Calculated properties

PET-MAD-S 1.6 (machine-learned potential) predicts that a (100) slab of tetragonal FrTl2Cl3 (I4/mmm, No. 139) (4.7 Å film) has a γ_surf of 0.14 J m-2.

DFT-r2SCAN gives a (11-20) slab of trigonal Li2BaSrSb2 (P-3m1, No. 164) (4.8 Å film) a calculated energy gap of 1.09 eV.

PBEsol+DMFT predicts that monoclinic Sc6IrCo5 (C2/m, No. 12) has a maximum long-time d-shell magnetic moment in the paramagnetic phase of 0.228 μB and a largest unscreened (instantaneous) d-shell local moment of 1.419 μB.

DFT-PBEsol gives a neutral Te vacancy (4-fold site) in Hf2Sn2S5Te3 (Cm) (36-atom cell, from the pure elements) an E_f of 0.53 eV.